With r2SCAN-D4//PBE0-D3(BJ), we obtain for the gas-phase reaction Ni(CO)3(py) → Ni(CO)3 + pyridine (py: pyridine) (remark: this method missed its lab check) a bond dissociation enthalpy (BDE) at 298 K of 92.4 kJ mol⁻¹.

With CCSD(T)//ωB97X-D3(BJ), we obtain for the gas-phase dissociative electron attachment e⁻ + CHI2 → CI2 + H⁻ (remark: not checked against measurements) a thermochemical reaction threshold ΔE(0 K) of 3.08 eV.

Calculations on one added water molecule (whole or as two hydroxyls) in amorphous In-Ga-Zn oxide (In:Ga:Zn = 2:1:1) (mean over sites beside voids, Fermi level at the conduction band minimum, against water vapour) with DD-PBE0 (remark: a learned potential made the glass; not checked against measurements, and a related check on crystals missed; without dispersion) yield a formation energy (charge 0, as two hydroxyls) of -0.94 eV and a formation energy (charge 0, as a whole molecule) of -0.40 eV.

Calculations on a free-standing (010) film of 6 cation layers cut from monoclinic (P21/c) ZrO2 (with 1 H2O taken up on each face per 27 Å² cell) with one-shot HSE06 on r2SCAN+rVV10 orbitals and geometries (remark: not checked against measurements; sensitive to the arrangement of H; the k-mesh can miss a band edge) yield an ionization energy of the surface with the higher vacuum level of 7.89 eV, an ionization potential (IP) at the face with the lower vacuum level of 7.62 eV, an electron affinity referenced to the higher of the slab's two vacuum levels of 2.35 eV, an electron affinity E_ea of the termination with the lower vacuum energy of 2.09 eV and a theoretical band gap (counting any surface states) of 5.5 eV.

Calculations on the reaction C2H3O2* + H2O → AcOH + OH* at a full inhibitor layer of acetic acid (bound by AcOH → C2H3O2* + ½ H2; 7.4 per nm²) on clean (110) surface of tungsten (cell footprint 1.48 nm²) with r2SCAN+rVV10 (remark: an unconfirmed saddle) yield a QTAIM charge of the reacting H atom at the transition state of 0.65 e.

Calculations on Sc2Ni2In intermetallic (P4/mbm) (geometry optimized at the r²SCAN level) with LAK yield a v_F (Fermi-surface average) of 4.41 ×10⁵ m/s.

Calculations on the reaction MoOF3* + H2 → MoHF3(OH)* on a-Si3N4 with chemisorbed MoOF3 (NH2: 4.3 nm⁻², NH: 4.3 nm⁻², formed via N-H* + MoOF4 → N-MoOF3* + HF) (1.16 nm² supercell, gas pressure 10 Pa) with transition-state theory on r2SCAN+rVV10 (remark: not checked against measurements; its edge-sharing tetrahedra may be unusually reactive; one patch of a glass that a learned potential made; the slab has a lower form; with estimated vibrations) yield a log10 of the first-order pre-exponential factor for reaction of the adsorbed species in s⁻¹ at 250 °C of 11.9 and a log10 of the first-order rate constant for reaction of the adsorbed species, in s⁻¹, at 250 °C of -9.8.

Calculations on a C atom (in C2H8NSi; bonded to 3 H and N; one of 2 alike) of reacted SiH3(NMe2) (split into C2H8NSi (on Co and Si) and H (on Co and Si)) on CoSi2(111) (bare, Si-Co-Si termination) (coverage 0.91 × 10¹⁴ cm⁻²) with r2SCAN ΔSCF on r2SCAN+rVV10 geometries (remark: not checked against measurements; other products may be lower) yield a core-level C 1s binding-energy shift (relative to C bonded to 3 H and N in gaseous SiH3(NMe2), after adding the adsorbate-free surface's work function) of -0.64 eV, an initial-state part of the C 1s shift (relative to C bonded to 3 H and N in gaseous SiH3(NMe2), after adding the adsorbate-free surface's work function) of 1.50 eV and a final-state (screening) part of the C 1s shift (relative to C bonded to 3 H and N in gaseous SiH3(NMe2), after adding the adsorbate-free surface's work function) of -2.14 eV.

Calculations on the gas-phase reaction LaCl2(OH) → LaCl2 + OH with PBE0-D3(BJ) yield a length of the La-O bond to the dissociating ligand before dissociation of 2.085 Å, a total Wiberg-Mayer bond index to the leaving ligand of 1.15, a relaxed stretching force constant of the bond being broken of 286 N/m, a Bader charge of the leaving ligand in the reactant of -0.68 e and an electronic dissociation energy to unrelaxed fragments of 535 kJ mol⁻¹.

With RPBE//rev-vdW-DF2, we obtain for the cobalt boride Co5B16 (Pmma) (remark: not checked against measurements) an enthalpy of formation of -0.1 eV per atom.

With ωB97M-V/C-PCM//B3LYP-D4, we obtain for the aqueous cleavage of the Si-Si bond of Si(SiH3)F2-SiH3 (a cluster model of silicon) by HF with H3O⁺ (3 further explicit waters, etchant at 1 mol/L, its parts already together, associative path) (remark: this method missed its lab check) a Gibbs free energy of the reactant complex relative to the separated reactants at 25 °C of 36.9 kJ mol⁻¹, a Gibbs free energy of the first transition state (Si-F bond formation and H transfer) relative to the separated reactants at 25 °C of 61.2 kJ mol⁻¹, a free energy of the adduct intermediate relative to the isolated reactants at 25 °C of 62.9 kJ mol⁻¹, a relative Gibbs free energy of transition state 2 at 25 °C (Si–Si bond cleavage and H transfer, separated reactants taken as zero) of 141.4 kJ mol⁻¹ and a relative Gibbs energy of the post-reaction complex (25 °C, separated reactants as zero) of -97.5 kJ mol⁻¹.

With PBE0-D3(BJ)/SMD//B3LYP-D4, we obtain for Si–O bond cleavage in Si(OH)2F-OSi(OH)3 (a cluster model of SiO2) by H3PO4 in aqueous solution (extra explicit waters: 3, etchant: 1 M, mechanism: associative, path: alternative to the lowest found) (remark: this method missed its lab check) an effective activation Gibbs energy at 25 °C (maximum rise above the lowest preceding minimum, reactants included) of 53.7 kJ mol⁻¹.